Simulation summary

Crystal  System  Method  Remark  Result
the reaction Ru(acac)2* → Ru(acac)* + acac* on Al-terminated RuAl(100) precovered with 7.4 Al per nm²  1.61 nm² cell, acac: acetylacetonate  harmonic transition-state theory on optB88-vdW//rev-vdW-DF2  the same calculation in rev-vdW-DF2 missed its lab check on clean surfaces' barriers; the surface itself rearranges  log10 of the site-normalized backward rate constant in s⁻¹ at unit coverages, 300 °C 1.7
reaction CN* → C* + N* on Ru/Si-terminated CsCl-type RuSi(110) precovered with 14.4 Si per nm²  0.97 nm² cell  harmonic transition-state theory on RPBE//rev-vdW-DF2  the surface itself rearranges; only an estimate, as no saddle converged  log10 of the site-normalized backward rate constant in s⁻¹ at unit coverages, 300 °C -10.4
reaction HI* → H* + I* on Si-terminated MnP-type RhSi(011) (axes b < a < c) precovered with 8.8 I per nm²  1.58 nm² cell  harmonic transition-state theory on RPBE//rev-vdW-DF2  the layer rearranges into a higher form than its reference, and a lower one may exist; the barrier may be too high, as the path starts above the reactants' lowest state; the barrier may be too low, as DFT didn't follow the whole path  log10 of the site-normalized backward rate constant in s⁻¹ at unit coverages, 300 °C 8.0
reaction dmap* → CH3N(CH3)CH2C(CH3)O* + H* on Al/Ni-terminated NiAl(110) precovered with 2.4 dmap per nm²  1.64 nm² cell, dmap: 1-dimethylamino-2-propoxide  harmonic transition-state theory on rev-vdW-DF2  this method missed its lab check on clean surfaces' barriers; the layer rearranges into a lower form than its reference; the layer has a lower arrangement that the search missed; the layer rearranges into a higher form than its reference, and a lower one may exist  log10 of the site-normalized backward rate constant in s⁻¹ at unit coverages, 300 °C 3.4
Si3H8(ads) → SiH3SiH2SiH2(ads) + H(ads) over EtCp-precovered (1.9 per nm²) Co/Si-terminated CoSi(100)  1.56 nm² cell  harmonic transition-state theory on optB88-vdW//rev-vdW-DF2  the same calculation in rev-vdW-DF2 missed its lab check on clean surfaces' barriers; the barrier may be too low, as DFT didn't follow the whole path  log10 of the site-normalized backward rate constant in s⁻¹ at unit coverages, 300 °C 5.1; decadic logarithm of the reactive sticking coefficient at 300 °C in the absence of blocking by the layer 0.0
reaction Rh(MeCp)(chd)* + O* → Rh(cyclo[CH2CHCHCHCHCH])(MeCp)* + OH* on Rh(100)  chd: 1,3-cyclohexadiene  harmonic transition-state theory on rev-vdW-DF2  this method missed its lab check on barriers; a bond is so stretched that an adsorbate may be little more than its pieces  log10 of the site-normalized backward rate constant in s⁻¹ at unit coverages, 300 °C -12.7
elementary step HCOOH(ad) → COOH(ad) + H(ad) on acac-modified Ir(211) (ligand density 1.6 nm⁻²)  1.82 nm² cell, acac: acetylacetonate  harmonic transition-state theory on optB88-vdW//rev-vdW-DF2  the same calculation in rev-vdW-DF2 missed its lab check on clean surfaces' barriers; the layer has a lower arrangement that the search missed; counts from the reactant's rearranged layer; the top may be too high, as its layer is in a higher form than the reactant's; the search may have missed a lower arrangement of the layer  log10 of the site-normalized backward rate constant in s⁻¹ at unit coverages, 300 °C 0.0
elementary step Ta(CH3)3(NH2)Cl2(ad) → Ta(CH3)2(NH2)Cl2(ad) + CH3(ad) on ε-TaN(10-11) terminated by N atoms  -  harmonic transition-state theory on RPBE//rev-vdW-DF2  a bond is so stretched that an adsorbate may be little more than its pieces; no saddle was found on the path; further bonds break past the saddle  log10 of the site-normalized backward rate constant in s⁻¹ at unit coverages, 300 °C -4.5
the reaction SiH3OC(CH3)(CHC(CH3)(O))* → acac* + SiH3* on Ni/Si-terminated NiSi(010) (axes b < a < c)  acac: acetylacetonate  harmonic transition-state theory on RPBE//rev-vdW-DF2  a pose with a barely broken bond is lower  log10 of the site-normalized backward rate constant in s⁻¹ at unit coverages, 300 °C 2.8
Al(CH3)3* + RuF5* → Al(CH3)3F* + RuF4* on Ru(0001)  -  harmonic transition-state theory on rev-vdW-DF2  this method missed its lab check on barriers; a bond is so stretched that an adsorbate may be little more than its pieces; a pose with a barely broken bond is lower; a lower path, on which other bonds change too, may exist; the barrier may be far too high, as the top wasn't joined to the reactant; no saddle, as the path falls straight to the products; further bonds break past the saddle  log10 of the site-normalized backward rate constant in s⁻¹ at unit coverages, 300 °C -7.6
surface reaction SiH2Br2* → SiHBr2* + H* over ZrSi2(021), Si-terminated, axes c < a < b  -  harmonic transition-state theory on RPBE//rev-vdW-DF2  -  log10 of the site-normalized backward rate constant in s⁻¹ at unit coverages, 300 °C 2.0; log10 of the reaction probability per gas-surface collision at 300 °C -7.6
reaction Si3H8* → SiH3SiHSiH3* + H* on Si-terminated CoSi2(111) precovered with 1.3 iPr-amd per nm²  1.49 nm² cell, iPr-amd: N,N'-diisopropylacetamidinate  harmonic transition-state theory on rev-vdW-DF2  this method missed its lab check on clean surfaces' barriers; an adsorbed state may be short-lived  log10 of the site-normalized backward rate constant in s⁻¹ at unit coverages, 300 °C 0.0
reaction Mo(PhMe)2* → Mo(cyclo[C(CH2)CHCHCHCHCH])(PhMe)* + H* on Mo(110) precovered with 9.1 O per nm²  1.75 nm² cell  harmonic transition-state theory on RPBE//rev-vdW-DF2  the barrier may be too high, as the path starts above the reactants' lowest state; the layer rearranges into a higher form than its reference, and a lower one may exist  log10 of the site-normalized backward rate constant in s⁻¹ at unit coverages, 300 °C -1.7
reaction Ir(cyclo[CCHCHCHCH])* → Ir* + cyclo[CCHCHCHCH]* on Si-terminated IrSi(011) (axes b < a < c) precovered with 15.3 Si per nm²  1.57 nm² cell  harmonic transition-state theory on optB88-vdW//rev-vdW-DF2  the same calculation in rev-vdW-DF2 missed its lab check on clean surfaces' barriers; the surface itself rearranges; an adsorbed state may be short-lived; the saddle has no imaginary mode on a rigid slab; the layer is metastable  log10 of the site-normalized backward rate constant in s⁻¹ at unit coverages, 300 °C -1.2
Si3H8* + Br* → SiH3SiH2SiH2* + HBr* step on Si-terminated MoSi2(112) (tetragonal phase) at 6.5 nm⁻² Br precoverage  1.24 nm² cell  harmonic transition-state theory on optB88-vdW//rev-vdW-DF2  the same calculation in rev-vdW-DF2 missed its lab check on clean surfaces' barriers; the surface itself rearranges; the layer rearranges into a higher form than its reference, and a lower one may exist; the layer has a lower arrangement that the search missed; the barrier may be too high, as the path starts above the reactants' lowest state  log10 of the site-normalized backward rate constant in s⁻¹ at unit coverages, 300 °C -1.3
the reaction ScCp2* + AlH(CH3)2Cl* → Sc(CH3)Cp2* + AlH(CH3)Cl* on Al/Sc-terminated Al3Sc(111)  -  harmonic transition-state theory on optB88-vdW//rev-vdW-DF2  the same calculation in rev-vdW-DF2 missed its lab check on barriers; an adsorbate's ring lies on the surface, and has nearly left its metal; only an estimate, as no saddle converged  log10 of the site-normalized backward rate constant in s⁻¹ at unit coverages, 300 °C 5.8
hydrogen loss from adsorbed Si3H8 (Si3H8* → SiH3SiH2SiH2* + H*) on the Si-terminated C54-TiSi2(111) slab carrying 3.7 preadsorbed N(CH3)2/nm²  1.36 nm² cell  harmonic transition-state theory on RPBE//rev-vdW-DF2  the layer rearranges into a higher form than its reference, and a lower one may exist; an adsorbed state may be short-lived; the surface itself rearranges  log10 of the site-normalized backward rate constant in s⁻¹ at unit coverages, 300 °C 2.7
the reaction SiF3N(CH3)2* → SiF2N(CH3)2* + F* on Si-terminated Mo5Si3(110)  -  harmonic transition-state theory on RPBE//rev-vdW-DF2  -  log10 of the site-normalized backward rate constant in s⁻¹ at unit coverages, 300 °C -0.1; log10 of the reaction probability per gas-surface collision at 300 °C -20.6
the reaction AlH(CH3)2* → AlH(CH3)* + CH3* on Al-terminated γ-TiAl(110) precovered with 3.7 CH3CH(CH3)O per nm²  1.37 nm² cell  harmonic transition-state theory on rev-vdW-DF2  this method missed its lab check on clean surfaces' barriers; the layer rearranges into a higher form than its reference, and a lower one may exist; the search may have missed a lower arrangement of the layer; the barrier may be far too high, as the top wasn't joined to the reactant; no saddle, as the path falls straight to the products; further bonds break past the saddle  log10 of the site-normalized backward rate constant in s⁻¹ at unit coverages, 300 °C -0.1
*Hf(NH3)Cl → *Hf(NH3) + *Cl on the Hf/N-terminated HfN(100) facet  -  harmonic transition-state theory on rev-vdW-DF2  this method missed its lab check on barriers; a lower minimum than the products' lies just after the saddle  log10 of the site-normalized backward rate constant in s⁻¹ at unit coverages, 300 °C 11.4
step in which adsorbed NiCl2 and adsorbed Al react to give adsorbed AlCl and adsorbed NiCl on Ni(111)  -  harmonic transition-state theory on optB88-vdW//rev-vdW-DF2  the same calculation in rev-vdW-DF2 missed its lab check on barriers; the saddle is only one stage's, and another may be higher; DFT didn't follow the whole path  log10 of the site-normalized backward rate constant in s⁻¹ at unit coverages, 300 °C 8.8
reaction Ti(CH2)(CH3)Cp2* → Ti(CH3)Cp2* + CH2* on Si/Ti-terminated Ti5Si3(0001)  -  harmonic transition-state theory on RPBE//rev-vdW-DF2  the program warned about an electronic state; an adsorbate's ring lies on the surface, and has nearly left its metal; the barrier may be far too high, as the path may not begin at the reactant's lowest pose  log10 of the site-normalized backward rate constant in s⁻¹ at unit coverages, 300 °C -6.5
the reaction SiCl* + H* → HCl* + Si* on Ni-terminated δ-Ni2Si(100) (axes b < a < c) precovered with 15.3 Si per nm²  1.05 nm² cell  harmonic transition-state theory on RPBE//rev-vdW-DF2  the barrier may be too high, as the path starts above the reactants' lowest state  log10 of the site-normalized backward rate constant in s⁻¹ at unit coverages, 300 °C 8.2
reaction Ti(N(CH3)2)3(NH2)(Cp)* → Ti(N(CH3)2)3(Cp)* + NH2* on N/Ti-terminated TiN(100)  -  harmonic transition-state theory on r²SCAN+rVV10//rev-vdW-DF2  the same calculation in rev-vdW-DF2 missed its lab check on barriers  log10 of the site-normalized backward rate constant in s⁻¹ at unit coverages, 300 °C 7.7